{"compound": "non-crystalline Ga-Zn oxide of metal composition Ga:Zn = 1:1", "system": "Ga atom (neighbours O at 1.81, 1.83, 1.85 and 1.92 Å; nearest metal Zn at 2.78 Å; 3.01 Å from the defect) at interstitial H (charge 0; as H on metal; nearest metals Zn at 1.7 Å, Zn at 2.0 Å, Ga at 3.0 Å, Ga at 3.1 Å and Ga at 3.1 Å)", "method": "LAK on r2SCAN geometries", "remark": "a learned potential made the glass; the isotropic part lacks core polarization; this form is never the stable one in HSE06", "isotropic ⁶⁹Ga hyperfine coupling [MHz]": -32.2, "principal ⁶⁹Ga hyperfine value (smallest in size) [MHz]": -30.1, "principal ⁶⁹Ga hyperfine value (middle in size) [MHz]": -32.4, "principal ⁶⁹Ga hyperfine value (largest in size) [MHz]": -34.1}
{"compound": "Ga2O3 in the amorphous phase", "system": "Ga atom (neighbours O at 1.83, 1.86, 1.86 and 1.87 Å; nearest metal Ga at 3.05 Å; 4.07 Å from the defect) at an O vacancy (charge +1; the missing O was bonded to 3 Ga; nearest metals Ga at 1.7 Å, Ga at 1.9 Å, Ga at 2.4 Å, Ga at 3.3 Å and Ga at 3.6 Å)", "method": "r2SCAN", "remark": "not checked against measurements; a learned potential made the glass; this method's Ga and In couplings were 30 to 70% too small in two measured radicals; the isotropic part lacks core polarization; this form is never the stable one in HSE06", "isotropic ⁶⁹Ga hyperfine coupling [MHz]": 93.3, "principal ⁶⁹Ga hyperfine value (smallest in size) [MHz]": 90.5, "principal ⁶⁹Ga hyperfine value (middle in size) [MHz]": 90.7, "principal ⁶⁹Ga hyperfine value (largest in size) [MHz]": 98.8}
{"compound": "a-In–Ga–Zn–O with cation ratio In:Ga:Zn = 1:3:2", "system": "Ga atom (neighbours O at 1.83, 1.83, 1.85 and 1.90 Å; nearest metal Ga at 2.98 Å; 3.55 Å from the defect) at interstitial H (charge 0; as H on metal; nearest metals Zn at 1.7 Å, Zn at 1.9 Å, Zn at 2.7 Å, In at 2.8 Å and Zn at 2.8 Å)", "method": "HSE06 on r2SCAN geometries", "remark": "a learned potential made the glass; this method's Ga and In couplings were 30 to 70% too small in two measured radicals; the isotropic part lacks core polarization; this form is never the stable one in HSE06", "isotropic ⁶⁹Ga hyperfine coupling [MHz]": -13.9, "principal ⁶⁹Ga hyperfine value (smallest in size) [MHz]": -12.1, "principal ⁶⁹Ga hyperfine value (middle in size) [MHz]": -14.4, "principal ⁶⁹Ga hyperfine value (largest in size) [MHz]": -15.2}
{"compound": "non-crystalline In-Ga oxide of metal composition In:Ga = 1:5", "system": "Ga atom (neighbours O at 1.81, 1.85, 1.85 and 1.87 Å; nearest metal Ga at 3.03 Å; 4.96 Å from the defect) at an O vacancy holding one H (charge 0; as H on metal; the missing O was bonded to 1 In and 3 Ga; nearest metals Ga at 1.9 Å, Ga at 2.1 Å, In at 2.3 Å, Ga at 2.3 Å and In at 3.5 Å)", "method": "HSE06 on r2SCAN geometries", "remark": "not checked against measurements; a learned potential made the glass; it may ionize in a larger cell; this method's Ga and In couplings were 30 to 70% too small in two measured radicals; the isotropic part lacks core polarization; this form is never the stable one in HSE06", "isotropic ⁶⁹Ga hyperfine coupling [MHz]": 119, "principal ⁶⁹Ga hyperfine value (smallest in size) [MHz]": 114, "principal ⁶⁹Ga hyperfine value (middle in size) [MHz]": 114, "principal ⁶⁹Ga hyperfine value (largest in size) [MHz]": 128}
{"compound": "InGaZnO4 in the amorphous phase", "system": "Ga atom (neighbours O at 1.78, 1.85 and 1.87 Å; nearest metal Zn at 2.81 Å; 1.7 Å from the defect) with the most spin in its sphere at an O vacancy (charge +1; the missing O was bonded to 2 In, 1 Ga and 1 Zn; nearest metals Ga at 1.7 Å, In at 2.4 Å, Zn at 2.6 Å, In at 2.8 Å and Zn at 3.2 Å)", "method": "r2SCAN", "remark": "not checked against measurements; a learned potential made the glass; this method's Ga and In couplings were 30 to 70% too small in two measured radicals; the isotropic part lacks core polarization; this form is never the stable one in HSE06", "isotropic ⁶⁹Ga hyperfine coupling [MHz]": 1581, "principal ⁶⁹Ga hyperfine value (smallest in size) [MHz]": 1519, "principal ⁶⁹Ga hyperfine value (middle in size) [MHz]": 1520, "principal ⁶⁹Ga hyperfine value (largest in size) [MHz]": 1704}
{"compound": "non-crystalline Ga-Zn oxide of metal composition Ga:Zn = 2:1", "system": "Ga atom (neighbours O at 1.83, 1.84, 1.84 and 1.90 Å; nearest metal Zn at 3.00 Å; 4.76 Å from the defect) at an O vacancy (charge +1; the missing O was bonded to 2 Ga and 1 Zn; nearest metals Ga at 1.8 Å, Zn at 2.4 Å, Ga at 3.0 Å, Ga at 3.1 Å and Ga at 3.2 Å)", "method": "HSE06 on r2SCAN geometries", "remark": "not checked against measurements; a learned potential made the glass; this method's Ga and In couplings were 30 to 70% too small in two measured radicals; the isotropic part lacks core polarization; this form is never the stable one in HSE06", "isotropic ⁶⁹Ga hyperfine coupling [MHz]": 63.5, "principal ⁶⁹Ga hyperfine value (smallest in size) [MHz]": 60.5, "principal ⁶⁹Ga hyperfine value (middle in size) [MHz]": 60.9, "principal ⁶⁹Ga hyperfine value (largest in size) [MHz]": 68.9}
{"compound": "amorphous Ga-Zn oxide (Ga:Zn = 5:1)", "system": "Ga atom (neighbours O at 1.81, 1.82 and 1.87 Å; nearest metal Ga at 2.80 Å; 1.83 Å from the defect) with the most spin in its sphere at an O vacancy holding one H (charge 0; as H on metal; the missing O was bonded to 2 Ga and 1 Zn; nearest metals Ga at 1.7 Å, Ga at 1.8 Å, Zn at 2.4 Å, Ga at 2.9 Å and Ga at 3.1 Å)", "method": "HSE06 on r2SCAN geometries", "remark": "not checked against measurements; a learned potential made the glass; this method's Ga and In couplings were 30 to 70% too small in two measured radicals; the isotropic part lacks core polarization; this form is never the stable one in HSE06", "isotropic ⁶⁹Ga hyperfine coupling [MHz]": 1134, "principal ⁶⁹Ga hyperfine value (smallest in size) [MHz]": 1061, "principal ⁶⁹Ga hyperfine value (middle in size) [MHz]": 1062, "principal ⁶⁹Ga hyperfine value (largest in size) [MHz]": 1279}
{"compound": "a-In–Ga–Zn–O with cation ratio In:Ga:Zn = 1:4:1", "system": "Ga atom (neighbours O at 1.82, 1.86, 1.88 and 1.88 Å; nearest metal Ga at 2.82 Å; 4.3 Å from the defect) at an O vacancy (charge +1; the missing O was bonded to 1 In and 3 Ga; nearest metals Ga at 1.8 Å, Ga at 2.1 Å, Ga at 2.5 Å, In at 2.5 Å and Ga at 3.2 Å)", "method": "LAK on r2SCAN geometries", "remark": "not checked against measurements; a learned potential made the glass; the isotropic part lacks core polarization; this form is never the stable one in HSE06", "isotropic ⁶⁹Ga hyperfine coupling [MHz]": 24.7, "principal ⁶⁹Ga hyperfine value (smallest in size) [MHz]": 23.3, "principal ⁶⁹Ga hyperfine value (middle in size) [MHz]": 23.6, "principal ⁶⁹Ga hyperfine value (largest in size) [MHz]": 27.1}